First-principles data

gas-phase reaction GeH2(NH3) → GeH2 + NH3 by PBE0-D3(BJ) → length of the Ge-N bond to the dissociating ligand before dissociation 2.175 Å, total Mayer-Wiberg bond order to the leaving ligand 0.52, inverse compliance constant of the breaking bond 90 N/m, sum of Bader atomic charges over the leaving ligand in the reactant 0.13 e, bond snapping energy (electronic, unrelaxed fragments) 112 kJ mol⁻¹